DFT results

formula; space group; system; functional; remark; result
Mn2RhIn; F-43m; -; PET-OMat-S (machine-learned potential); not the ground state; enthalpy of formation -0.05 eV/atom
MnCo3Ga4; P4/mmm; +3% uniaxial strain along [001]; HISS; -; computed band-gap energy 0.00 eV
Pb2ClF5; I4mm; -; optPBE-vdW; -; lowest optical phonon frequency at Γ (imaginary shown as negative) -51.17 1/cm
tetragonal YNi2Zn4; No. 139; -; HISS; -; cell volume per atom 14.7 Å³ per atom
In3Ga; Pm-3m; -; PET-OMat-S (machine-learned potential); doubtful: the cell is unstable against strain in DFT; "single-crystal elastic constant C11 45.59 GPa; single-crystal elastic constant C12 45.58 GPa; single-crystal elastic constant C44 7.30 GPa"
rhombohedral ordered CuGeS0.5Te1.5; No. 160; -; r2SCAN+rVV10; -; enthalpy of formation -0.02 eV/atom
rhombohedral Ga4BNP4; No. 160; -; DFT (PBEsol); without LO-TO splitting; highest phonon wavenumber at q = 0 (without LO–TO splitting) 714 1/cm
rhombohedral TlAsF6 (thallium hexafluoroarsenate); No. 148; -; r2SCAN meta-GGA; -; cell volume per atom 15.2 Å³ per atom
AgCu2Pt; P-6m2; -; DFT (PBEsol); -; bulk modulus B_0 176 GPa
cubic ZnPd2Cu; No. 225; under biaxial strain of +1.6% in the (110) plane; r2SCAN meta-GGA; -; lowest optical phonon frequency at Γ (imaginary shown as negative) 145.6 1/cm
TiO; P-62m; -; r2SCAN meta-GGA; -; electronic density of states near the Fermi level (within about 0.2 eV) 0.109 states/eV per atom
tetragonal Ti4TaC4; No. 87; -; r2SCAN meta-GGA; -; "calculated density 6.782 g cm⁻³; average nearest-neighbor distance 2.073 Å; lattice parameter a 6.917 Å; lattice parameter c 4.304 Å; Ta-site bond length averaged over the 4 nearest neighbours 2.173 Å"